DFT results

* adsorbate-free Ru(0001), intact adsorbed EtOH, adsorption density 0.99 nm⁻²: r2SCAN on r2SCAN+rVV10 geometries adsorbate-modified work function 4.14 eV
* bare CoSi2(111), ending in a Si-Co-Si trilayer, reacted Ta(NMe2)5 (split into C8H24N4Ta (on Co and Si) and C2H6N (on Si)), coverage 0.91 per nm²: r2SCAN on r2SCAN+rVV10 geometries (remark: other products may be lower) adsorbate-modified work function 3.17 eV
* bare Mo(110), intact adsorbed NO, coverage 0.89 per nm²: r2SCAN on r2SCAN+rVV10 geometries adsorbate-modified work function 4.75 eV
* Ir(111)-(2×2)-O (θ = 1/4, fcc sites), intact adsorbed N2H4, adsorption density 0.98 nm⁻²: r2SCAN on r2SCAN+rVV10 geometries adsorbate-modified work function 5.12 eV
* adsorbate-free W(110), adsorbed product of the step MoOCl4 → MoOCl3* + Cl*, adsorption density 0.88 nm⁻²: r2SCAN on r2SCAN+rVV10 geometries (remark: not fully relaxed in its magnetic state; the product may have lower forms) adsorbate-modified work function 4.57 eV
* adsorbate-free Cu(111), intact adsorbed PCl3, adsorption density 1.14 nm⁻²: r2SCAN on r2SCAN+rVV10 geometries (remark: at best metastable, as a reacted form is lower) adsorbate-modified work function 4.63 eV
* bare NiSi(010), in the setting Pnma, whose b is the shortest axis, reacted GaCl3 (split into Cl2Ga (on Ni and Si) and Cl (on Si)), coverage 0.89 per nm²: r2SCAN on r2SCAN+rVV10 geometries (remark: the thin slab distorts; the surface is metastable, as it has a lower form; other products may be lower) adsorbate-modified work function 5.71 eV
* bare RuAl (110) substrate, intact adsorbed MoCl5, adsorption density 1.00 nm⁻²: r2SCAN on r2SCAN+rVV10 geometries (remark: at best metastable, as a reacted form is lower) adsorbate-modified work function 5.87 eV
* adsorbate-free Rh(111), intact adsorbed N2H4, adsorption density 1.01 nm⁻²: r2SCAN on r2SCAN+rVV10 geometries adsorbate-modified work function 3.61 eV